## LiZrIn2 [Fm-3m, #225]
r2SCAN meta-GGA results
enthalpy of formation: -0.2 eV/atom

## ZnGa2GeO6 [R3, #146]
HSE06 hybrid DFT results
computed bandgap: 4.3 eV

## BaTaS3 [P6_3/mmc, #194]
r2SCAN meta-GGA results
magnetic moment: 0.0 Bohr magnetons per atom

## YbCl2 (ytterbium dichloride) [Pnnm, #58]
HSE06 hybrid DFT results
computed min. direct gap: 3.36 eV

## TlPt2Se3 [P6_3mc, #186]
r2SCAN meta-GGA results
calculated density: 9.40 g cm⁻³
formation energy with respect to competing phases: -59 meV per atom
cohesive energy of the solid: 4.03 eV/atom

## LiPF6 (lithium hexafluorophosphate) [R-3, #148]
r²SCAN+rVV10 results
cell volume per atom: 10 Å³/atom

## Ru2VGa [P4/mmm]
r2SCAN meta-GGA results
magnetic moment: 0.0 Bohr magnetons per atom

## LiCaP [Pnma, #62]
r²SCAN+rVV10 results
calculated density: 2.29 g cm⁻³
formation energy with respect to competing phases: -88 meV per atom
cohesive energy of the solid: 3.67 eV/atom

## ZrBeB [P-6m2]
phonons alone in r²SCAN, at 300 K results
electron MFP at 300 K from r²SCAN: 7.8 nm

## Cs3RbKI5 [P4mm, #99]
r²SCAN+rVV10 results
magnetic moment: 0.0 Bohr magnetons per atom

## In2O2(CO3) [P1]
HSE06 hybrid DFT results
cell volume per atom: 13 Å³/atom

## LaScO2S [Amm2, #38]
r2SCAN meta-GGA results
cell volume per atom: 17 Å³/atom